compound, case, functional, remark, result
"antipolar orthorhombic (Pbca) HfO2 with Sc on 6.25% of the cation sites, compensating vacancies on 1.56% of the O sites and uncompensated vacancies on 3.12% of the O sites", "stress-free, one quasi-random Hf30Sc2O61 cell", r2SCAN+rVV10, not checked against measurements, smallest pseudocubic lattice constant 4.990 Å; intermediate-length cell edge in the pseudocubic setting 5.039 Å; longest pseudocubic lattice constant 5.208 Å
elementary step cyclo[C(CHCH)CHCHCHCH]* → cyclo[C(CHCH)CCHCHCH]* + H* on the Rh(211) surface, -, harmonic transition-state theory on optB88-vdW//rev-vdW-DF2, the same calculation in rev-vdW-DF2 missed its lab check on barriers, lg(k_fwd/s⁻¹) at 200 °C 7.4; lg(k_fwd/s⁻¹) at 300 °C 8.5; lg(k_fwd/s⁻¹) at 400 °C 9.2; log10 of the reverse reaction rate per site in s⁻¹ at unit coverages and 300 °C 7.1